Calculated properties

Sn2TiO4 in P42/mbc, Ta substituting for Sn, 1 in 8 / DFT (r2SCAN) (remark: doubtful: a missing or small moment may come from starting with too little spin, or none) / substitution energy E_sub 0.68 eV
L12 ZrAl3 in Pm-3m, Lu substituting for Zr, 1 in 8 / DFT (PBEsol) / substitution energy E_sub 0.18 eV
TaSi2 in P3112, V substituting for Si, 1 in 18 / DFT (r2SCAN) / substitution energy E_sub 1.27 eV
Ba₃In₂O₅Se in #123, selenium-site phosphorus, 1 in 4 / DFT (PBEsol) / substitution energy E_sub 2.98 eV
TiNi2Al5 in P2/m, Ga substituting for Al (site 3 of 4), 1 in 20 / hybrid DFT (HSE06) / substitution energy E_sub 0.15 eV
Ti₂V₅W₅ in #156, vanadium-site hafnium (next to 2 Ti, 3 V and 9 W), 1 in 15 / hybrid DFT (HSE06) / substitution energy E_sub 0.51 eV
SiC in #156, silicon-site ruthenium (site 5 of 5), 1 in 20 / hybrid DFT (HSE06) (remark: doubtful: it includes the strain energy of another functional's geometry) / substitution energy E_sub 3.82 eV
tetragonal SrHfO₃, strontium-site rhodium, 1 in 6 / hybrid DFT (HSE06) (remark: doubtful: it includes the strain energy of another functional's geometry) / substitution energy E_sub 8.11 eV
Zr3Zn3N in Fd-3m, Hf substituting for Zr, 1 in 12 / DFT (PBEsol) / substitution energy E_sub 0.13 eV
Mg₂Sc₃Pt₃ in #193, platinum-site cobalt, 1 in 12 / DFT (PBEsol) / substitution energy E_sub 2.30 eV
chalcopyrite CdGeP2 in I-42d, Se substituting for Ge, 1 in 8 / hybrid DFT (HSE06) / substitution energy E_sub 2.86 eV
In₃AlAs₂Sb₂ in #38, indium-site lead (site 2 of 2), 1 in 12 / r2SCAN+rVV10 / substitution energy E_sub 1.15 eV
Mn₂NiO₈, manganese-site technetium in a sheet, 1 in 6 / DFT (PBEsol) / substitution energy E_sub -0.83 eV
Ti₃Rh₂Pt₂ in #12, platinum-site aluminum, 1 in 8 / DFT (PBEsol) / substitution energy E_sub 0.52 eV
GeSb4STe6 in P-3m1, Hg substituting for Sb (next to 6 Te), 1 in 16 / rVV10 / substitution energy E_sub 0.60 eV
Co₅Pt₇ in #8, cobalt-site iron (site 4 of 5), 1 in 15 / DFT (PBEsol) / substitution energy E_sub -0.21 eV
Y₅As₃ in #162, arsenic-site silicon, 1 in 18 / r2SCAN+SOC (remark: doubtful: it includes the strain energy of another functional's geometry) / substitution energy E_sub 1.20 eV
Nb2Se3Te in P-6m2, Cl substituting for Te, 1 in 6 / rVV10 / substitution energy E_sub -1.72 eV
Ca₂ZnGa₃Al₄ in #115, gallium-site tin (4-fold site), 1 in 12 / DFT (LDA) (remark: doubtful: it includes the strain energy of another functional's geometry) / substitution energy E_sub 0.57 eV
Zr2Pd4ZnAl in P-3m1, Fe substituting for Pd (next to 4 Pd, 3 Zn and 4 Zr), 1 in 16 / r2SCAN+rVV10 / substitution energy E_sub 2.08 eV
Ti₃Al in #194, titanium-site strontium, 1 in 18 / MS-B86bl (remark: doubtful: it includes the strain energy of another functional's geometry) / substitution energy E_sub 3.72 eV
CaLaPt4 in F-43m, Pd substituting for Pt, 1 in 16 / hybrid DFT (HSE06) / substitution energy E_sub 0.37 eV
B11 TiAg in #129, titanium-site tungsten, 1 in 16 / MS-PBEl (remark: doubtful: it includes the strain energy of another functional's geometry) / substitution energy E_sub 1.24 eV
Mn2Au3Al in P4mm, Ag substituting for Au (next to 4 Al, 1 Au and 5 Mn), 1 in 12 / DFT (r2SCAN) / substitution energy E_sub 0.78 eV
L12 PtCu₃, platinum-site gallium, 1 in 8 / DFT (r2SCAN) / substitution energy E_sub -0.11 eV
CaMgYZn in F-43m, Al substituting for Zn, 1 in 8 / r2SCAN+SOC / substitution energy E_sub -0.33 eV
BaCo₂S₃ in #63, sulfur-site arsenic (4-fold site), 1 in 12 / DFT (r2SCAN) / substitution energy E_sub 1.00 eV
Ti₂C in #141, titanium-site vanadium, 1 in 16 / BEEF-vdW / substitution energy E_sub 0.47 eV
TeO3 in P6322, V substituting for Te, 1 in 12 / DFT (PBEsol) / substitution energy E_sub -3.11 eV
LiAlPb₂O₆ in #146, lithium-site mercury, 1 in 4 / DFT (PBEsol) / substitution energy E_sub 3.72 eV
MgCdTe₂ in #160, magnesium-site gallium (site 1 of 2), 1 in 8 / DFT (LDA) (remark: doubtful: it includes the strain energy of another functional's geometry) / substitution energy E_sub 1.96 eV
Pd₃Ag₇ in #2, silver-site cadmium (site 3 of 4), 1 in 21 / hybrid DFT (HSE06) (remark: doubtful: it includes the strain energy of another functional's geometry) / substitution energy E_sub -0.72 eV